Simulation summary

formula & symmetry & functional & bulk modulus [GPa] \\
\hline
monoclinic RbTaOI4 & C2 & SevenNet-l3i5+D3(BJ) (machine-learned potential) & 19 \\
tetragonal KGaGeS4 & I-4 & MACE-MPA-0 (machine-learned potential) & 23 \\
ZnSnF6 & P312 & GGA-PBEsol & 49 \\
tetragonal FeIrNi & I4mm & GGA-PBEsol & 250 \\
tetragonal VMo2W3 & P4/mmm & MACE-MPA-0 (machine-learned potential) & 332 \\
β-SrBr2 & - & r2SCAN meta-GGA & 31 \\
Ta5Ru & C2/m & GGA-PBEsol & 231 \\
tetragonal BeLi2SnS4 & I-4 & PET-OMat-S (machine-learned potential) & 43 \\
MgPtPdSi & Pmmm & MACE-MPA-0 (machine-learned potential) & 148 \\
tetragonal Ti3Ir2Pt & P4/mmm & PET-OMAD-S (machine-learned potential) & 215 \\
orthorhombic InAlB2P4 & Pmm2 & GGA-PBEsol & 108 \\
tetragonal W2CuNi & P4/mmm & PET-OMat-S (machine-learned potential) & 225 \\
monoclinic MgCd2BeTe4 & Pm & GGA-PBEsol & 42 \\
monoclinic Mo3Cu & P2/m & PET-OMat-S (machine-learned potential) & 213 \\
tetragonal BaAl2Te4 & I422 & r2SCAN meta-GGA & 24 \\
tetragonal SnTi2CGe2 & I-4m2 & GGA-PBEsol & 88 \\